{"formula": "wurtzite aluminum nitride", "sg": "P6_3mc, No. 186", "case": "Pd at the Al position (PdAl), charge +1, spin 1, about C3v symmetry, nucleus: Al with 4 N at 1.87 to 1.93 Å, 3.19 Å from the atom with the most spin, mean of 3 alike", "xc": "r2SCAN on HSE06 geometries", "remark": "the isotropic part lacks core polarization", "a_iso(²⁷Al) [MHz]": 3.87, "axial part b of the aluminum-27 hyperfine interaction (A∥ = A_iso + 2b) [MHz]": 0.51}